## zinc-blende SiGe
LDA results
theoretical direct gap Eg,dir: 1.676 eV

## ScGaCu2O4 [P-3m1], lattice parameters set to Cu2GaAlO4 values
PBEsol0 results
theoretical direct gap Eg,dir: 4.002 eV

## Sn2LaNaO6 [P4/mmm], pressurized to 12 GPa
PBE0 results
theoretical direct gap Eg,dir: 5.163 eV

## VAsO5 (vanadyl arsenate) [P-1], +3% (001) biaxial strain
PBE+D3(BJ) results
theoretical direct gap Eg,dir: 1.285 eV